4H-SiC(0001), with one H on each top Si atom, after replacing 12.2 H per nm² by Br, reaction H(surface) + HBr(g) → Br(surface) + H2(g), 0.98 nm² cell; r2SCAN+rVV10 (remark: this method missed its lab check on metals; a rebuilt layer, which a real surface needn't reach; on the hexagonally stacked one of this polytype's two terraces); average reaction energy from zero to this coverage: 0.12 eV; mean reaction energy between 9.2 nm⁻² and this coverage: 1.47 eV
chlorine-modified α-MoO₃(010) (0.8 O/nm² of the bare surface replaced, each by 2 Cl), reaction O(surface) + Cl2(g) → 2 Cl(surface) + 1/2 O2(g), surface unit cell of 1.29 nm²; rev-vdW-DF2//r2SCAN+rVV10 (remark: not checked against measurements; a rebuilt layer, which a real surface needn't reach; the slab may be too thin); average reaction energy from zero to this coverage: 1.30 eV
initially bare GaN(101̄0) after substitution of 2.0 N per nm², each by 3 Br, reaction N(surface) + 3/2 Br2(g) → 3 Br(surface) + 1/2 N2(g), surface unit cell of 0.99 nm²; RPBE//r2SCAN+rVV10 (remark: not checked against measurements); average reaction energy from zero to this coverage: -3.79 eV
Nb(110) slab, initially bare, with O surface coverage of 3.3 atoms per square nanometre, reaction H2O(g) → O(surface) + H2(g), surface unit cell of 0.92 nm²; rev-vdW-DF2//r2SCAN+rVV10 (remark: r2SCAN+rVV10 missed its lab check); average reaction energy from zero to this coverage: -2.56 eV
initially clean ZrN(100) after adsorption of 7.2 O atoms per nm², reaction H2O(g) → O(surface) + H2(g), surface unit cell of 0.84 nm²; RPBE//r2SCAN+rVV10 (remark: not checked against measurements; a rebuilt layer, which a real surface needn't reach; the slab may be too thin); average reaction energy from zero to this coverage: -1.35 eV
initially bare Rh(111), after adsorbing 5.4 Br per nm², reaction 1/2 Br2(g) → Br(surface), 0.75 nm² cell; RPBE//r2SCAN+rVV10 (remark: r2SCAN+rVV10 missed its lab check; r2SCAN+rVV10's magnetism here may be an artefact); average reaction energy from zero to this coverage: -1.49 eV; mean reaction energy between 4.0 nm⁻² and this coverage: -1.31 eV
Ir(100) slab, initially bare, with O surface coverage of 13.6 atoms per square nanometre, reaction H2O(g) → O(surface) + H2(g), surface unit cell of 1.18 nm²; rev-vdW-DF2//r2SCAN+rVV10 (remark: r2SCAN+rVV10 missed its lab check); average reaction energy from zero to this coverage: 0.70 eV
hexagonal La₂O₃ (0001), bare before modification, with 5.8 O/nm² substituted by 2 F each, reaction O(surface) + 2 HF(g) → 2 F(surface) + H2O(g), surface unit cell of 1.20 nm²; r2SCAN+rVV10 (remark: not checked against measurements; a rebuilt layer, which a real surface needn't reach; the slab may be too thin); average reaction energy from zero to this coverage: -3.40 eV; mean reaction energy between 3.3 nm⁻² and this coverage: -3.70 eV
Ge(100)-(2×1), with one Cl on each dimer atom, after replacing 1.6 Cl per nm² by F, reaction Cl(surface) + HF(g) → F(surface) + HCl(g), 1.28 nm² cell; HSE06//r2SCAN+rVV10 (remark: r2SCAN+rVV10 missed its lab check on metals); average reaction energy from zero to this coverage: 0.33 eV; mean reaction energy between 0.8 nm⁻² and this coverage: 0.33 eV
SrO-terminated tetragonal SrTiO₃(001), initially clean, with 9.9 HBr nm⁻² adsorbed, reaction HBr(g) → HBr(surface, split or whole), surface unit cell of 1.21 nm²; r2SCAN+rVV10 (remark: not checked against measurements; a lower structure may exist; a rebuilt layer, which a real surface needn't reach); average reaction energy from zero to this coverage: -1.86 eV; mean reaction energy between 7.4 nm⁻² and this coverage: -1.32 eV
clean (2×2) adatom-reconstructed Si(111) surface, with rest atoms, after uptake of 3.9 F atoms/nm², reaction 1/2 F2(g) → F(surface), surface unit cell of 1.53 nm²; RPBE//r2SCAN+rVV10 (remark: r2SCAN+rVV10 missed its lab check on metals); average reaction energy from zero to this coverage: -4.39 eV; mean reaction energy between 2.6 nm⁻² and this coverage: -4.26 eV
initially bare Mo(100), after adsorbing 7.6 Br per nm², reaction Br(g) → Br(surface), 0.79 nm² cell; rev-vdW-DF2//r2SCAN+rVV10 (remark: r2SCAN+rVV10 missed its lab check; r2SCAN+rVV10's magnetism here may be an artefact); average reaction energy from zero to this coverage: -4.01 eV
rearranged form of fluorinated wurtzite ZnO(10-10), with F, after adsorbing 3.0 HF per nm², reaction HF(g) → HF(surface, split or whole), 1.34 nm² cell; r2SCAN+rVV10 (remark: not checked against measurements; a rebuilt layer, which a real surface needn't reach); average reaction energy from zero to this coverage: -1.04 eV
initially bare rutile-phase SnO₂(110) with O replaced by Br (2 Br per O) at an areal density of 1.6 O nm⁻², reaction O(surface) + 2 HBr(g) → 2 Br(surface) + H2O(g), surface unit cell of 1.29 nm²; RPBE//r2SCAN+rVV10 (remark: not checked against measurements; sensitive to the slab's thickness); average reaction energy from zero to this coverage: -1.54 eV; mean reaction energy between 0.8 nm⁻² and this coverage: -1.55 eV
initially clean rutile GeO₂(110) with 8.4 adsorbed HBr molecules per nm², reaction HBr(g) → HBr(surface, split or whole), surface unit cell of 1.07 nm²; r2SCAN+rVV10 (remark: not checked against measurements; a rebuilt layer, which a real surface needn't reach; sensitive to the slab's thickness); average reaction energy from zero to this coverage: -0.95 eV; mean reaction energy between 5.6 nm⁻² and this coverage: -0.50 eV
(0001) face of β-Si₃N₄, starting from 6.0 F nm⁻² and 6.0 NH nm⁻², following replacement of 1.3 N nm⁻² at a ratio of 3 F per N, reaction N(surface) + 3 HF(g) → 3 F(surface) + NH3(g), surface unit cell of 1.50 nm²; rev-vdW-DF2//r2SCAN+rVV10 (remark: not checked against measurements; a rebuilt layer, which a real surface needn't reach); average reaction energy from zero to this coverage: -2.29 eV; mean reaction energy between 0.7 nm⁻² and this coverage: -2.30 eV